{"formula": "a shorted capacitor of polar (Pca21) Hf0.5Zr0.5O2 (001) between Ti-ended TiN(111) electrodes", "case": "8 cation planes thick, ordered alloy, rock-salt TiN strained to fit the film, abrupt single-domain model, polarization counted from cubic fluorite, with 1/2 O added and 1/2 H added for each outermost cation at its top interface", "xc": "LDA on r2SCAN+rVV10 geometries", "remark": "not checked against measurements", "shift in the average of the top and bottom electron barriers on switching the polarization from down to up [eV]": 0.37, "ΔE (Pup state minus P_down state) [J m-2]": -0.13}
{"formula": "RuAl/Hf0.5Zr0.5O2/RuAl capacitor (polar Pca2_1 (001) film, (110) electrodes, short-circuited)", "case": "8 cation planes thick, ordered alloy, CsCl-type RuAl strained to fit the film, abrupt single-domain model, polarization counted from cubic fluorite, with 1/2 O removed and 1/2 N added for each outermost cation at its top interface", "xc": "r2SCAN+rVV10", "remark": "not checked against measurements", "shift in the average of the top and bottom electron barriers on switching the polarization from down to up [eV]": 0.00, "ΔE (Pup state minus P_down state) [J m-2]": 0.00, "top-electrode voltage that equalises the energies of the two polarisation states (to first order) [V]": 0.00}
{"formula": "a shorted capacitor of wurtzite Al0.67Sc0.33N (0001) between Mo(110) electrodes", "case": "8 cation planes thick, ordered alloy with zigzag chains of the rarer cation, bcc Mo strained to fit the film, single domain, with 1/3 O added for each outermost cation at its top interface", "xc": "TASK on r2SCAN+rVV10 geometries", "remark": "not checked against measurements; an interface reacted", "shift in the average of the top and bottom electron barriers on switching the polarization from down to up [eV]": -0.33}
{"formula": "a shorted capacitor of polar (Pca21) ZrO2 (111) between Ru(0001) electrodes", "case": "6 cation planes thick, hcp Ru strained to fit the film, abrupt single-domain model, polarization counted from cubic fluorite, with 1/2 O removed and 1/2 F added for each outermost cation at its top interface", "xc": "LDA on r2SCAN+rVV10 geometries", "remark": "not checked against measurements", "shift in the average of the top and bottom electron barriers on switching the polarization from down to up [eV]": 0.02, "ΔE (Pup state minus P_down state) [J m-2]": -0.16}